First-principles data

CsK2TlCl4 [P2/m] by r2SCAN => smallest first-neighbour distance of potassium 3.119 Å, maximum distance from K to its first-shell neighbors 3.224 Å